Calculated properties

compound, space group, system, functional, density of states within about 0.4 eV of the Fermi level [states/eV per atom]
TaIrAl, "P-62m, hexagonal", "neutral Al on the Ta site, 27-atom supercell", rMGGAC, 0.387
Hf3Ta2Ge3, "P63/mcm, hexagonal", "substitutional Pb impurity at the Ge site, site fraction 1/12", DFT (PBEsol), 0.543
Ba4ScBi3O12, Im-3m, "neutral Sc-on-Bi antisite, 40-atom cell", r2SCAN meta-GGA, 0.067
B20 NiSi, "P213, cubic", "substitutional Be impurity at the Si site, 25% Be substitution", LDA (VWN), 0.317
SnPt3Se8, "P-3m1, trigonal", "neutral Pt on the Se site (site 1 of 4), 36-atom supercell", r2SCAN+D3(BJ), 0.107
Sc4PdAu2Ga, R-3m, "neutral Pd-on-Au antisite, 32-atom cell", DFT (PBEsol), 0.740
Ca2Cu4SiGe, P-3m1, "Pd substituting for Cu (next to 3 Cu and 3 Si), 1 in 16", DFT (PBEsol), 0.386
Ba2Pt3Ga, "Pmm2, orthorhombic", "substitutional Ge impurity at the Ga site, site fraction 1/4", DFT-LDA, 0.504
MoAl5, "R-3c, rhombohedral", "substitutional W impurity at the Mo site, site fraction 1/8", DFT (PBEsol), 0.259
Sr2ZnGa3Al4, "P-4m2, tetragonal", "neutral Ga on the Al site (site 1 of 3), 40-atom supercell", DFT (PBEsol), 0.254
Sc3CoAl3Sn2, "P31m, trigonal", "neutral Sn on the Sc site, 27-atom supercell", r2SCAN meta-GGA, 0.407
Ga2Sn2Bi, "I4/mmm, tetragonal", -, mBEEF, 0.523